* aqueous-phase acid hydrolysis by H3O⁺ of the Si–O linkage in tin silicate modeled as the cluster SiF3-OSn(OH)3, microsolvated by 3 extra waters, 1 mol/L etchant, associative route: ωB97M-V/SMD//B3LYP-D4 (remark: this method missed its lab check; a structure keeps a stray imaginary mode; includes the metal's uptake of water; the metal may hold too few waters; forms with a further bridge, which can be much lower, were left out) electronic energy of the second transition state relative to the separated reactants (2 H transfers) -82.7 kJ/mol